luzonite-type In0.25Ga0.75P (space group P-43m, no. 215) was studied in GFN1-xTB (tight binding), where its VRH shear modulus G equals 32.32 GPa, its Young's modulus (Voigt–Reuss–Hill average) equals 84.38 GPa, its highest Γ-point phonon frequency of the simulation cell equals 337.9 cm^-1, its excess enthalpy over a mechanical mixture of F-43m InP and F-43m GaP equals -97.54 meV atom⁻¹, its ν (Hill average) equals 0.305 and its Vickers hardness predicted by an empirical model equals 4.880 GPa.
The (010) surface of NiGe (space group Pmmn) (5.0 Å film) was studied in GGA-PBE, where its electronic DOS in a window of about ±0.2 eV centered on the Fermi energy equals 0.435 states/eV per atom.